DFT results

The reaction [C4H9S]* + Ru(cymene)(chd) → [C4H9S]Ru(cymene)* + chd (Ru(cymene)(chd) = (1,3-cyclohexadiene)(p-cymene)ruthenium) at a full inhibitor layer of butanethiol (bound by BuSH → C4H9S* + ½ H2; 5.7 per nm²), less one molecule per cell, on bare Ru(0001) (1.57 nm² cell) was studied in r2SCAN+rVV10 (remark: not checked against measurements; from a constrained structure, not a true saddle; its electronic state is in doubt), where its transition-state energy (relative to the separated reactants) equals 4.17 eV and its activation barrier (from the adsorbed state) equals 4.96 eV.
Within r2SCAN+rVV10, the reaction O-H* + Ru(EtCp)2 → O-Ru(EtCp)* + EtCpH (Ru(EtCp)2 = bis(ethylcyclopentadienyl)ruthenium) at a full inhibitor layer of butylphosphonic acid (bound by BuPO3H2 + OH* → PC4H10O3* + H2O; 3.3 per nm²), less one molecule per cell, on amorphous HfO₂ surface with an OH density of 6.7 nm⁻² (1.19 nm² cell) (remark: not checked against measurements; an unconfirmed saddle; one patch of a glass that a learned potential made) is found to have a transition-state energy (relative to the separated reactants) of 0.69 eV, an activation barrier (from the adsorbed state) of 1.99 eV and a shift of the transition-state energy by the inhibitor (inhibited less uninhibited surface, each at its best site) of 0.02 eV.
The reaction O-H* + WF6 → O-WF5* + HF on disordered RuO₂ adlayer on Ru(0001) with surface OH coverage of 3.8 per nm² (model of native RuOx on Ru) (1.57 nm² cell) was studied in rev-vdW-DF2//r2SCAN+rVV10 (remark: r2SCAN+rVV10 missed its lab check on barriers; a lower path may exist; its electronic state is in doubt; one patch of a glass that a learned potential made), where its transition-state energy (relative to the separated reactants) equals -0.03 eV.
Within optB88-vdW//r2SCAN+rVV10, the reaction [C2H3O2]* + Ru(acac)3 → acac* + [C2H3O2]Ru(acac)2 (Ru(acac)3 = tris(acetylacetonato)ruthenium) at a full inhibitor layer of acetic acid (bound by AcOH + OH* → C2H3O2* + H2O; 3.4 per nm²) on amorphous SiO₂ surface with an OH density of 4.1 nm⁻² (1.45 nm² cell) (remark: not checked against measurements; from a constrained structure, not a true saddle; one patch of a glass that a learned potential made; the slab has a lower form) is found to have a transition-state energy (relative to the separated reactants) of 0.71 eV.
Within optB88-vdW//r2SCAN+rVV10, the reaction Mo(CO)6 → Mo(CO)5* + CO* at a full inhibitor layer of benzotriazole (bound by benzotriazole → C6H5N3*; 2.0 per nm²) on bare W(110) slab (1.48 nm² cell) (remark: not checked against measurements; from a constrained structure, not a true saddle) is found to have a transition-state energy (relative to the separated reactants) of -0.93 eV and a shift of the transition-state energy by the inhibitor (inhibited less uninhibited surface, each at its best site) of 3.57 eV.
Within rev-vdW-DF2//r2SCAN+rVV10, the reaction [C4H7O]* + MoCl5 → Cl* + [C4H7O]MoCl4* at a full inhibitor layer of butanal (bound by butanal → C4H7O* + ½ H2; 5.6 per nm²) on clean (100) surface of TiN (1.78 nm² cell) (remark: not checked against measurements; the top may be a constrained point on the way into the layer) is found to have a transition-state energy (relative to the separated reactants) of 0.57 eV.
Within rev-vdW-DF2//r2SCAN+rVV10, the etch step (*N)2SiF2 + HF(g) + MeOH(g) → (*N)SiF3 + *NH + CH3OH(g) (HF breaking the Si-N back bond, with MeOH as the proton's relay; once the site has reacted with 1 HF; the site also has a dative bond to *NH2) on β-Si₃N₄(0001) (NH₂: 6.0 nm⁻², NH: 6.0 nm⁻²) (1.50 nm² cell) (remark: r2SCAN+rVV10 missed its lab check on barriers; a lower path may exist) is found to have a transition-state energy (relative to the separated reactants) of -0.15 eV and a reverse barrier (from the adsorbed products) of 0.84 eV.
Within ωB97M-V//r2SCAN+rVV10, the reaction O-H* + GeH4 → O-GeH3* + H2 on amorphous Al₂O₃ surface with an OH density of 7.2 nm⁻² (1.11 nm² cell) (remark: r2SCAN+rVV10 missed its lab check on barriers; a higher saddle may lie on the way; a lower path may exist; one patch of a glass that a learned potential made; other bonds change too; the slab has a lower form) is found to have a transition-state energy (relative to the separated reactants) of 1.45 eV.
The reaction Ru(tmm)(CO)3 → C7H5O3Ru* + H* (by C-H scission; Ru(tmm)(CO)3 = tricarbonyl(trimethylenemethane)ruthenium) at a full inhibitor layer of butylphosphonic acid (bound by BuPO3H2 → PC4H10O3* + ½ H2; 5.9 per nm²) on bare Mo(110) (1.54 nm² cell) was studied in r2SCAN+rVV10 (remark: not checked against measurements; from a constrained structure, not a true saddle), where its transition-state energy (relative to the separated reactants) equals 9.79 eV, its activation barrier (from the adsorbed state) equals 10.16 eV and its shift of the transition-state energy by the inhibitor (inhibited less uninhibited surface, each at its best site) equals 14.97 eV.
Within r2SCAN+rVV10, the reaction Ru(tmm)(CO)3 → Ru(CO)3* + tmm* (Ru(tmm)(CO)3 = tricarbonyl(trimethylenemethane)ruthenium) at a full inhibitor layer of CF3COOH (bound by CF3COOH → C2O2F3* + ½ H2; 6.1 per nm²) on bare Cu(111) (1.48 nm² cell) (remark: not checked against measurements; a surface atom is drawn up, over an unknown barrier; from a constrained structure, not a true saddle) is found to have a transition-state energy (relative to the separated reactants) of 3.46 eV, an activation barrier (from the adsorbed state) of 3.80 eV and a shift of the transition-state energy by the inhibitor (inhibited less uninhibited surface, each at its best site) of 4.00 eV.